DFT results

gaseous FeI(CO)4⁺, cation of: tetracarbonyliodoiron by ωB97M-V//ωB97X-D3(BJ) => ground-state spin multiplicity 1
EtOH adsorbed on fluorinated α-Al2O3(0001), with 15.3 bridging F per nm², coverage 0.73 per nm², intact by r²SCAN+rVV10 => deformation energy of the surface 0.02 eV, deformation energy of the adsorbate 0.00 eV, interaction energy of the deformed adsorbate and surface -0.31 eV, nonlocal dispersion term of the adsorption energy -0.17 eV